Computed values

Calculations on LiAg₃TiSe₄ (#215) with HSE06 yield a calculated E_gap of 2.11 eV.
Calculations on Na₂Ag₂PuSe₄ (#12) with HSE06 yield a calculated E_gap of 0.86 eV.
With HSE06, we obtain for KZnInP2 (C2/m) a calculated E_gap of 1.63 eV.
With r2SCAN, we obtain for Pd₁₂PtCu₃ (#123) a calculated E_gap of 0.00 eV.